initially bare TiN(100), after 5.6 exchanges per nm² of N for O, one impact of a neutral 25 eV Ar atom, normal incidence, aimed 0.1 Å from the highest Ti atom, along a line passing 0.10 Å from Ti 0.2 Å below the top and 1.94 Å from N at the top, slab at 0 K, depths measured down from the host's highest atom, negative above it | r²SCAN molecular dynamics (remark: one trajectory, not a mean) | instantaneous projectile kinetic energy (t = 1.2 fs) 25.03 eV | instantaneous projectile kinetic energy (t = 7.1 fs) 25.02 eV | instantaneous projectile kinetic energy (t = 13 fs) 24.99 eV | instantaneous projectile kinetic energy (t = 18.9 fs) 24.31 eV | instantaneous projectile kinetic energy (t = 24.9 fs) 17.16 eV | instantaneous projectile kinetic energy (t = 28.7 fs) 5.54 eV
β-Si3N4(0001), bare and reconstructed, one impact of a neutral 5 eV H atom, normal incidence, aimed 0.1 Å from the highest Si atom, along a line passing 0.10 Å from Si 0.6 Å below the top and 1.66 Å from N at the top, slab at 0 K, depths measured down from the host's highest atom, negative above it | r²SCAN molecular dynamics (remark: one trajectory, not a mean) | instantaneous projectile kinetic energy (t = 0.3 fs) 5.05 eV | instantaneous projectile kinetic energy (t = 2.3 fs) 5.10 eV | instantaneous projectile kinetic energy (t = 4.3 fs) 5.18 eV | instantaneous projectile kinetic energy (t = 6.4 fs) 3.09 eV | instantaneous projectile kinetic energy (t = 7.6 fs) 0.08 eV | instantaneous projectile kinetic energy (t = 10.1 fs) 4.51 eV
bare Mo(110) slab, one impact of a neutral 25 eV Cl atom, normally incident on a substrate at 0 K, aimed 0.1 Å off the outermost molybdenum atom, along a line 0.10 Å from top-layer molybdenum and 1.47 Å from molybdenum 2.1 Å beneath the top, depths from the outermost substrate atom, negative on the vacuum side | r²SCAN molecular dynamics (remark: one trajectory, not a mean) | instantaneous projectile kinetic energy (t = 0.7 fs) 27.01 eV | instantaneous projectile kinetic energy (t = 5.9 fs) 28.06 eV | instantaneous projectile kinetic energy (t = 11 fs) 28.57 eV | instantaneous projectile kinetic energy (t = 16.2 fs) 19.21 eV | instantaneous projectile kinetic energy (t = 20.4 fs) 0.85 eV | instantaneous projectile kinetic energy (t = 28.6 fs) 8.06 eV
hydroxylated monoclinic HfO2(-111), with 2.3 terminal OH, 2.3 bridging OH and 2.3 H2O per nm², one impact of a neutral 25 eV Ar atom, target at 0 K, bombarded at normal incidence, line of incidence 1.16 Å from H (0.2 Å above the surface) and 1.18 Å from O (0.3 Å deep), depth zero at the highest host atom, negative on the vacuum side | r²SCAN molecular dynamics (remark: the total energy wasn't well conserved; one trajectory, not a mean) | instantaneous projectile kinetic energy (t = 42.1 fs) 11.65 eV | instantaneous projectile kinetic energy (t = 51.6 fs) 6.26 eV | instantaneous projectile kinetic energy (t = 59.4 fs) 1.37 eV | instantaneous projectile kinetic energy (t = 71.3 fs) 2.36 eV | instantaneous projectile kinetic energy (t = 97.1 fs) 6.99 eV | instantaneous projectile kinetic energy (t = 107.7 fs) 7.24 eV
Cl-passivated Si(111) (one Cl per top-layer Si), one impact of a neutral 25 eV Ar atom, along the normal, straight-in line passing 1.72 Å from Cl (z = +2.1 Å) and 1.72 Å from Si (z = 0), z from the top, slab at 0 K, depth convention positive below the host's highest atom | r²SCAN molecular dynamics (remark: one trajectory, not a mean) | instantaneous projectile kinetic energy (t = 40.6 fs) 13.73 eV | instantaneous projectile kinetic energy (t = 49.3 fs) 7.10 eV | instantaneous projectile kinetic energy (t = 53.8 fs) 2.59 eV | instantaneous projectile kinetic energy (t = 77.1 fs) 1.21 eV | instantaneous projectile kinetic energy (t = 120.6 fs) 2.26 eV | instantaneous projectile kinetic energy (t = 174.6 fs) 2.58 eV
bare amorphous Al2O3, one impact of a neutral 25 eV Ar atom, incident along the normal, aimed at a point 0.1 Å from the middle of the widest gap between the top atoms, on a line that passes 0.60 Å from O 1.6 Å below the top and 1.78 Å from Al 1.7 Å below the top, slab at 0 K, depths below the host's highest atom, negative above it | r²SCAN molecular dynamics (remark: the total energy wasn't well conserved; one trajectory, not a mean; a learned potential made the glass) | instantaneous projectile kinetic energy (t = 45.1 fs) 2.73 eV | instantaneous projectile kinetic energy (t = 86.9 fs) 0.56 eV | instantaneous projectile kinetic energy (t = 137.7 fs) 2.06 eV | instantaneous projectile kinetic energy (t = 173.8 fs) 2.91 eV | instantaneous projectile kinetic energy (t = 189.9 fs) 3.09 eV | instantaneous projectile kinetic energy (t = 221.6 fs) 3.10 eV
freestanding 1L h-BN, one impact of a neutral 25 eV Ar atom, perpendicular impact aimed 0.08 Å off a top N and 1.38 Å off a top B, slab held at 0 K, depths counted downward from the highest host atom, negative above it | r²SCAN molecular dynamics (remark: one trajectory, not a mean) | instantaneous projectile kinetic energy (t = 1.2 fs) 25.02 eV | instantaneous projectile kinetic energy (t = 7.1 fs) 24.74 eV | instantaneous projectile kinetic energy (t = 13 fs) 22.30 eV | instantaneous projectile kinetic energy (t = 20.6 fs) 10.11 eV | instantaneous projectile kinetic energy (t = 42.1 fs) 0.21 eV | instantaneous projectile kinetic energy (t = 82.1 fs) 0.80 eV
reconstructed amorphous SiO2 with F, one impact of a neutral 50 eV Ar atom, impinging along the normal, 0.1 Å off the middle of the widest gap between top atoms, lateral distances 1.84 Å to F sitting 0.5 Å below the top and 1.56 Å to O sitting 1.2 Å below the top, 0 K slab, depths referenced to the host's top atom (positive below, negative above) | r²SCAN molecular dynamics (remark: the total energy wasn't well conserved; one trajectory, not a mean; a learned potential made the glass) | instantaneous projectile kinetic energy (t = 61.8 fs) 8.07 eV | instantaneous projectile kinetic energy (t = 180.7 fs) 0.54 eV | instantaneous projectile kinetic energy (t = 335.5 fs) 0.38 eV
bare W(110), one impact of a neutral 75 eV Ar atom, incident along the normal, on a line that passes 0.87 Å from W at the top and 0.84 Å from W 2.1 Å below the top, slab at 0 K, depths below the host's highest atom, negative above it | r²SCAN molecular dynamics (remark: one trajectory, not a mean) | instantaneous projectile kinetic energy (t = 19.4 fs) 29.87 eV | instantaneous projectile kinetic energy (t = 23.3 fs) 39.81 eV | instantaneous projectile kinetic energy (t = 36.4 fs) 14.64 eV | instantaneous projectile kinetic energy (t = 49.6 fs) 24.14 eV | instantaneous projectile kinetic energy (t = 61.5 fs) 25.11 eV | instantaneous projectile kinetic energy (t = 73.3 fs) 25.22 eV